Computed values

Sr(N3)2 (space group Fddd) / HSE06 / net moment 0.0 μB per atom
Ru3Al2Si4 (space group Cmcm) / r2SCAN / bulk modulus 201 GPa
Pd7Ag3 (space group C2/m), without spin polarization / r2SCAN / volume 16 Å³ per atom
Fe5Ni2 (space group I4/mmm) / r2SCAN / energy of formation 0.0 eV per atom